Computed values

Task: estimate the RPBE//rev-vdW-DF2 result for H2(a) → 2 H(a) over Mo(321) predosed with Si to 16.2 atoms/nm² (surface cell area 1.11 nm²).
Answer: activation energy (E_a) relative to the adsorbed reactant state 0.78 eV, E_a of the reverse step, with the products adsorbed apart as the reference 0.97 eV and transition-state energy relative to the gas-phase reactant 0.82 eV

Task: estimate the r2SCAN+rVV10//rev-vdW-DF2 result for the reaction RuO(EtCp)* → Ru(EtCp)* + O* on Ru(0001) (remark: the same calculation in rev-vdW-DF2 missed its lab check).
Answer: activation energy (E_a) relative to the adsorbed reactant state 0.12 eV